Calculated properties

Within r2SCAN+rVV10, w-GaN:Sc with Sc at 4.17% of cation sites (stress-free, one quasi-random Ga46Sc2N48 cell) (remark: the same calculation in HSE06 missed its lab check) is found to have a computed energy gap (counting any defect levels) of 2.5 eV.

(Al, Nb)-codoped t-HfO₂ (P42/nmc) with dopants on 6.25% and 6.25% of cation sites, respectively (clamped to the polar phase's (001) plane at +2% biaxial strain, in its own lowest orientation, one quasi-random Hf28Al2Nb2O64 cell) was studied in HSE06 on r2SCAN+rVV10 geometries (remark: not checked against measurements; the tetragonal cell is distorted, and is tetragonal only on average), where its computed energy gap (counting any defect levels) equals 4.9 eV.

parallel-stacked bilayer PtS₂ (AbC AbC) (sites lettered from the bottom, anions in capitals) was studied in HSE06 on r2SCAN+rVV10 geometries (remark: not checked against measurements), where its computed energy gap equals 1.8 eV.

perovskite-phase BaSnO₃ ((001) film at 0% biaxial strain, space group Pm-3m) was studied in DD-PBE0 on r2SCAN+rVV10 geometries (remark: not checked against measurements), where its computed energy gap equals 2.9 eV.

perovskite-phase SrTiO₃ ((110) film clamped to the lattice of LaNiO3, space group Imm2) was studied in r2SCAN+rVV10 (remark: not checked against measurements), where its computed energy gap equals 2.4 eV.

Ruddlesden-Popper Ba3Zr2O7 ((001) film at +2% biaxial strain, space group Cmcm) was studied in LDA (remark: not checked against measurements; its symmetry isn't settled), where its computed energy gap equals 3.0 eV.

layered hexagonal (held flat) GaN with Zn on 33.3% of the cation sites and Ta on 16.7% of the cation sites (stress-free, one quasi-random Ga24Zn16Ta8N48 cell) was studied in LDA (remark: the same calculation in HSE06 missed its lab check), where its computed energy gap (counting any defect levels) equals 1.6 eV.

Ga-doped tetragonal (P42/nmc) Hf₀.₅Zr₀.₅O₂ with Ga on 6.25% of cation sites and compensating vacancies on 1.56% of O sites (clamped to the polar phase's (111) plane at +3% biaxial strain, in its own lowest orientation, one quasi-random Hf15Zr15Ga2O63 cell) was studied in r2SCAN+rVV10 (remark: not checked against measurements; the tetragonal cell is distorted, and is tetragonal only on average), where its computed energy gap (counting any defect levels) equals 4.5 eV.

Within HSE06 on r2SCAN+rVV10 geometries, the polar Pca2₁ phase of ZrO₂ with 6.25 cat.% Sc and F on 3.12% of anion sites (stress-free, one quasi-random Zr30Sc2O62F2 cell) (remark: not checked against measurements) is found to have a computed energy gap (counting any defect levels) of 5.5 eV.

Within optB86b-vdW, 1L MoSSe (Se-Mo-S, Se side down) on 1L MoSe₂ in the AbA BcB configuration (sites lettered from the bottom, anions in capitals, strained to a common lattice) (remark: not checked against measurements) is found to have a computed energy gap of 1.2 eV.

La-substituted polar orthorhombic Hf₀.₅Zr₀.₅O₂ with La on 6.25% of cation sites and 1.56% of the O sites vacant to compensate it ((001) film at -1% biaxial strain, one quasi-random Hf15Zr15La2O63 cell, uniform polarization reversal with oxygen crossing the cation planes, through Pbcm) was studied in HSE06 on r2SCAN+rVV10 geometries, where its computed energy gap (at the transition state) equals 5.1 eV.

Within HSE06 on r2SCAN+rVV10 geometries, boron-doped GaN, hexagonal BN-like polymorph with planarity enforced, 20.8% cation-site doping (stress-free, one quasi-random Ga38B10N48 cell) (remark: this method missed its lab check) is found to have a computed energy gap (counting any defect levels) of 2.9 eV.

Nd-doped tetragonal (P42/nmc) HfO₂ with Nd on 18.8% of cation sites and compensating vacancies on 4.69% of O sites (stress-free, one quasi-random Hf26Nd6O61 cell) was studied in LDA (remark: not checked against measurements; the tetragonal cell is distorted, and is tetragonal only on average; nearer to cubic than to tetragonal; 4f levels left out), where its computed energy gap (counting any defect levels) equals 3.8 eV.

Ni-substituted polar orthorhombic ZrO₂ with Ni on 9.38% of cation sites and 4.69% of the O sites vacant to compensate it (stress-free, one quasi-random Zr29Ni3O61 cell) was studied in r2SCAN+rVV10 (remark: not checked against measurements), where its computed energy gap (counting any defect levels) equals 2.3 eV.

antipolar Pbca-ZrO₂ with 6.25% of the host cations replaced by lanthanum and 1.56% of the oxygen sites left vacant to compensate (stress-free, one quasi-random Zr30La2O63 cell) was studied in r2SCAN (remark: not checked against measurements), where its computed energy gap (counting any defect levels) equals 4.0 eV.

Within HSE06 on r2SCAN+rVV10 geometries, the Ruddlesden-Popper phase Sr₂TiO₄ ((001) film at -1% biaxial strain, space group I4/mmm) (remark: not checked against measurements) is found to have a computed energy gap of 3.6 eV.